First-principles data

| Compound | Symmetry | Functional | Electric field gradient V$_{zz}$ at Sn [×10²¹ V/m²] | Quadrupole asymmetry parameter for tin |
|---|---|---|---|---|
| SnZn$_{2}$Y | P4/mmm | r2SCAN | 19.9 | 0.00 |